DFT results

Formula & System & Method & Mean bond length from Ge to the ligand's O [Å] & Mean bond length from Ge to hydroxide [Å] & Mean bond length from Ge to water [Å] & Number of hydrogen bonds donated to the outer waters & Number of hydrogen bonds accepted from the outer waters \\
\hline
Ge(H$_3$SiO$_4$)$_2$(OH)$_3$(H$_2$O)⁻ (aq) & octahedral, singlet, ligand bound by 2 O, protonated at O ×6; ligand, in any protonation state: silicate & B3LYP-D4/C-PCM with 12 explicit outer waters & 1.887 & 1.878 & 2.122 & 7 & 7 \\